First-principles data

According to HSE06, monoclinic Cs<sub>2</sub>Na<sub>3</sub>LiBiAs in Pm, #6 has a calculated band gap of 0.57 eV. At the r2SCAN+rVV10 level, hexagonal Nb<sub>2</sub>PtAl<sub>3</sub> in P6<sub>3</sub>/mmc, #194 (cell parameters taken from Nb<sub>2</sub>NiAl<sub>3</sub>) shows a near-Fermi-level density of states (DOS, window half-width ≈ 0.4 eV) of 0.358 states/eV per atom. According to r2SCAN, tetragonal TiAgAl<sub>2</sub> in P4mm, #99 (remark: without LO-TO splitting) has a top zone-centre optical mode of 324 cm^-1. At the PET-OMAD-S (machine-learned potential) level, hexagonal SrAuAs in P6<sub>3</sub>/mmc, #194 (cell parameters taken from SrAgAs) (remark: without LO-TO splitting) shows a top zone-centre optical mode of 161 cm^-1. According to PET-OMAD-S (machine-learned potential), monoclinic Sn<sub>2</sub>Si<sub>2</sub>CGe<sub>3</sub> in Cm, #8 has a Debye characteristic temperature from elastic data of 332.2 K. At the r2SCAN level, CdB2GeO6 in R-3 (remark: without LO-TO splitting) shows a top zone-centre optical mode of 1246 cm^-1. According to LDA, Mg2BeHg3Te6 in P3m1 (remark: doubtful: it includes the strain energy of another functional's geometry) has a ΔH<sub>f</sub> of -0.35 eV/atom. At the WC level, trigonal CaInVF<sub>6</sub> in P312, #149 (under uniaxial strain of -1.5% in the [0001] direction) shows a largest on-site spin moment of 1.808 μB. According to SOGGA, monoclinic MnHgCl<sub>2</sub> in C2/m, #12 has a net spin moment of 0.00 μB per atom. At the PBEsol level, cubic Sc<sub>3</sub>AlN<sub>4</sub> in Pm-3m, #221 (under uniaxial strain of -0.75% in the [001] direction) shows a ΔE vs. the undeformed cell of 0.756 meV/atom and a tension-positive uniaxial stress of -2.900 GPa. According to r2SCAN, NbRuCo2 in P4/mmm (+1.5% shear strain between [001] and [110]) (remark: without LO-TO splitting) has a top zone-centre optical mode of 240 cm^-1. According to PBEsol, InAl5As6 in P3m1 has a ΔH<sub>f</sub> of -0.38 eV/atom. According to r2SCAN, orthorhombic Ga<sub>2</sub>Al<sub>2</sub>N<sub>3</sub>P in Pmm2, #25 has a ΔH<sub>f</sub> of -0.81 eV/atom. According to PBEsol+SOC, rhombohedral BaSrLaRuO<sub>6</sub> in R3, #146 (remark: not the ground state) has a largest on-site spin moment of 1.942 μB and a largest single-atom μ<sub>orb</sub> (magnitude) of 0.030 μB. At the PBEsol level, rhombohedral TaMo<sub>2</sub>CrO<sub>6</sub> in R3, #146 (remark: doubtful) shows a lowest zone-centre optic mode frequency (negative when imaginary) of 172.9 cm^-1. According to MACE-MPA-0 (machine-learned potential), monoclinic SnHf<sub>2</sub>SiO<sub>8</sub> in P2/m, #10 has a lowest zone-centre optic mode frequency (negative when imaginary) of -216.3 cm^-1.